DFT results

## thenardite-type cadmium orthosilicate
r²SCAN results
Frohlich constant for electrons: 1.68
E$_{b}$ (electron polaron): 90 meV
electron-polaron mass m$_{pol}$: 0.43 m_e
hole Fröhlich coupling constant: 4.26
hole polaron stabilization energy: 240 meV
hole polaron effective mass: 6.1 m_e

## alpha-alane (aluminium hydride)
r²SCAN results
Frohlich constant for electrons: 0.876
E$_{b}$ (electron polaron): 124 meV
electron-polaron mass m$_{pol}$: 0.40 m_e
hole Fröhlich coupling constant: 2.42
hole polaron stabilization energy: 349 meV
hole polaron effective mass: 3.8 m_e

## NH4NaSO4·2H2O in P212121
r2SCAN+rVV10 and r2SCAN results
Frohlich constant for electrons: 3.25
E$_{b}$ (electron polaron): 196 meV
electron-polaron mass m$_{pol}$: 1.1 m_e
hole Fröhlich coupling constant: 15.6
mean LO phonon frequency ω$_{LO}$: 58 meV

## antiperovskite potassium auride oxide
r2SCAN+rVV10 and r2SCAN results
Frohlich constant for electrons: 2.18
E$_{b}$ (electron polaron): 58 meV
electron-polaron mass m$_{pol}$: 0.58 m_e
hole Fröhlich coupling constant: 6.07
mean LO phonon frequency ω$_{LO}$: 26 meV